Computed values

crystal & space group & system & method & remark & result \\
\hline
unpassivated (0001) face of hexagonal La$_{2}$O$_{3}$ & - & ordered monolayer of the sulfonic acid C18H38O3S (R-SO3H → RSO3* + H*, R = octadecyl, H* on a surface anion), packing density 3.74 molecules/nm², 2 per supercell & rev-vdW-DF2 & includes a rearrangement of the surface & n(gauche) for the tail bonds 0 per cell; mean number of adsorbate–substrate bonds 4 per molecule; mean bond length between adsorbate O and surface La 2.80 Å \\
silanol-terminated SiO$_{2}$(101) in the α-cristobalite structure, α$_{OH}$ = 4.9 OH/nm² (single silanols only) & - & reaction O-SbI2* + H2O → O-SbI(OH)* + HI (co-reactant's ligand exchange; following O-H* + SbI3 → O-SbI2* + HI; the grafted Sb is bonded to one O of the surface), 1.63 nm² slab cell & transition-state theory on rev-vdW-DF2//r2SCAN+rVV10 & r2SCAN+rVV10 missed its lab check on barriers; a lower path may exist; the products lie above the transition state & lg(r/s⁻¹) per free surface site, gas → TS, 1 Torr, 100 °C -2.8; lg(r/s⁻¹) per free surface site, gas → TS, 1 Torr, 200 °C -2.0; lg(r/s⁻¹) per free surface site, gas → TS, 1 Torr, 300 °C -1.4; lg(r/s⁻¹) per free surface site, gas → TS, 1 Torr, 400 °C -1.0; log10 k (s⁻¹) for barrier crossing from the adsorbed state, 100 °C -0.3; log10 k (s⁻¹) for barrier crossing from the adsorbed state, 200 °C 2.2 \\
Al3Sc & Pm-3m & K on Sc's site, rich limits set by the pure elements or spontaneous vacancies, ignoring other compounds & r2SCAN meta-GGA & not checked against measurements & defect formation energy of dissolved K, Al-rich chemical potentials, bulk K reference 2.24 eV; defect formation energy of dissolved K, Sc-rich chemical potentials, bulk K reference 4.21 eV \\
amorphous In-Ga oxide (In:Ga = 2:1) & - & O atom (bonded to 3 In; 3.09 Å from the defect) at an O vacancy (charge +2; the missing O was bonded to 1 In and 2 Ga; nearest metals Ga at 2.6 Å, In at 2.7 Å, In at 2.9 Å, Ga at 2.9 Å and Ga at 3.5 Å) & r2SCAN meta-GGA & such values missed their lab check; a learned potential made the glass; includes a lasting rearrangement of the glass & C_Q (e²qQ/h) of ¹⁷O 5.06 MHz; asymmetry η$_{Q}$ of the quadrupole coupling tensor 0.42 \\
monoclinic ZrO$_{2}$ & P2$_{1}$/c & Ga$_\text{Zr}$-Sc$_\text{Zr}$, charge -1, spin 1/2, about C1 symmetry, nucleus: Zr with 7 O at 2.05 to 2.28 Å, 2.28 Å from the atom with the most spin & PBEsol on HSE06 geometries & this charge is never the stable one; the isotropic part is numerically unsure by about 3 MHz; the isotropic part lacks core polarization & ⁹¹Zr Fermi contact term A$_{iso}$ 8.41 MHz \\
CaF2 & Fm-3m & vacancy of F, net spin 1 μB at charge 0 and 0 μB at charge -1 & r2SCAN meta-GGA & - & total mass-weighted distortion ΔQ (0/-1) 1.98 amu^½ Å; largest shift in atomic position between the relaxed 0 and -1 charge states 0.12 Å \\
amorphous oxide with a metal composition of In:Ga:Zn = 3:2:1 & - & In atom (bonded to 5 O; 3.83 Å from the defect) at an O vacancy holding one H (charge -1; as H on metal; the missing O was bonded to 1 In, 1 Ga and 2 Zn; nearest metals Ga at 1.8 Å, Zn at 2.1 Å, In at 2.4 Å, Zn at 2.7 Å and Ga at 3.2 Å) & r2SCAN meta-GGA & not checked against measurements; a learned potential made the glass; it may ionize in a larger cell; metals trap two of the electrons, and in HSE06 such forms are almost never as stable as charge +1; without the cell's charged background, about 0.2 eV higher per unit of positive charge; with the core hole its sign may differ & initial-state contribution to the In 1s binding energy shift from the average over In atoms in the defect-free film 0.19 eV; In 1s BE shift (initial state only, same atom, defective minus pristine) 0.08 eV \\
β-Ga$_{2}$O$_{3}$ & - & point defect Be$_\text{Ga}$, 1 × 10²⁰ defects per cm³ on tetrahedral gallium sites, each of charge +1, excluding scattering by free electrons and holes, mean over crystal directions & PBEsol (partly with r2SCAN force constants) + T-matrix and Boltzmann transport & the same calculation in r2SCAN missed its lab check on dopants that give free carriers; the defect's scattering is probably a little low & phonon thermal conductivity at room temperature with defect-induced force-constant changes but no mass difference 13.0 W/(m K) \\
reaction Si(CH3)3(N(C(CH3)(NCH(CH3)2))(CH(CH3)2))* → Si(CH3)2(N(C(CH3)(NCH(CH3)2))(CH(CH3)2))* + CH3* on Co(0001) & - & - & rev-vdW-DF2 & not checked against measurements & reaction energy at infinite separation of the adsorbed species -0.99 eV \\
alpha-Al$_{2}$O$_{3}$(0001) bearing 5.1 terminal OH/nm² and 5.1 bridging OH/nm² & - & etch step *Al + *OH + HBr(g) → *Al-Br + H2O(g) (HBr turning OH into H2O), periodic slab with a lateral area of 1.37 nm² & r2SCAN+rVV10 & not checked against measurements; a better way to the gas may need less; other bonds change too & E$_{des}$ of the gaseous product 1.04 eV \\
amorphous oxide with a metal composition of In:Ga:Zn = 1:3:2 & - & O atom (bonded to 2 In, 1 Ga and 1 Zn; 2.84 Å from the defect) at interstitial H (charge -1; as a hydroxyl; nearest metals Zn at 2.3 Å, Zn at 2.4 Å, Ga at 2.6 Å, In at 2.6 Å and In at 3.0 Å) & r2SCAN meta-GGA & such values missed their lab check; a learned potential made the glass; metals trap two of the electrons, and in HSE06 such forms are almost never as stable as charge +1 & C_Q (e²qQ/h) of ¹⁷O 2.95 MHz; asymmetry η$_{Q}$ of the quadrupole coupling tensor 0.72 \\
free-standing (001) slab of tetragonal (P42/nmc) HfO$_{2}$ with 4 cation layers & - & indexing cell: 3.6 × 3.6 × 5.2 Å, surface substitution: O → 2 F, count on each face: 2 per 25 Å² cell & r2SCAN+rVV10 & not checked against measurements; the film left that phase as it relaxed, and what it became depends on the search & mean surface M–(μ_3-O) bond distance 2.08 Å; mean Bader charge q$_{B}$ of μ_3-O at the surface -1.31 e \\
4H-polytype SiC(0001) carrying one H on every surface Si atom & - & reaction Si-H* + InMe3 → Si-InMe2* + CH4 (ligand exchange on a hydrogen-ended surface), periodic cell with a 0.98 nm² cross section & transition-state theory on rev-vdW-DF2//r2SCAN+rVV10 & not checked against measurements; on the hexagonally stacked one of this polytype's two terraces & log10 k for the surface reaction of the adsorbed reactant (k in s⁻¹, 300 °C) -1.5; log10 k for the surface reaction of the adsorbed reactant (k in s⁻¹, 400 °C) 0.5 \\
clean (0001) surface of ruthenium & - & surface Ru atom (bonded to H and 9 Ru; level with the adsorbate-free surface's top heavy atom) beside intact adsorbed (3-aminopropyl)triethoxysilane, surface coverage 0.63 nm⁻² & RPBE ΔSCF on r2SCAN+rVV10 geometries & its lab check passed, but had no case like this & Ru 3d5/2 binding energy (referenced to the Fermi level, calibrated to one measured line) 279.66 eV; E$_{B}$(Ru 3d5/2) − E$_{B}$(substrate Ru 3d5/2) -0.34 eV \\
amorphous In-Ga-Zn oxide (In:Ga:Zn = 1:2:1) & - & O atom (bonded to 2 Ga and 1 Zn at 1.82 to 1.98 Å), defect-free, quenched sample 6 & LAK on r2SCAN geometries & such values missed their lab check; a learned potential made the glass & C_Q (e²qQ/h) of ¹⁷O 5.51 MHz \\
Ni/Al(100) (single adatom) & - & - & RPBE & the same calculation in r2SCAN+rVV10 missed its lab check on metal adatoms; the adatom is metastable, as it's lower once it enters or rearranges the surface & energy change on adsorbing an isolated atom on the surface (negative if bound) -4.840 eV \\